Computed values

r²SCAN run on TiFeP (Pnma), (210) surface, ending in P over Ti finished: moment within spheres of topmost atoms (Fe) = 2.35 μB